First-principles data

A pair made of Ba at the Hf position and W at the Hf position (Ba_Hf–W_Hf) in monoclinic HfO2 in P21/c (charge -2, spin 1, about C1 symmetry, nucleus: Hf with 7 O at 2.05 to 2.25 Å, 3.46 Å from the atom with the most spin) was studied in hybrid DFT (HSE06) (remark: hardly checked against measurements for such a metal; the isotropic part lacks core polarization), where its principal ¹⁷⁷Hf hyperfine value (smallest in size) equals 4.81 MHz, its principal ¹⁷⁷Hf hyperfine value (middle in size) equals 5.21 MHz and its principal ¹⁷⁷Hf hyperfine value (largest in size) equals 5.66 MHz.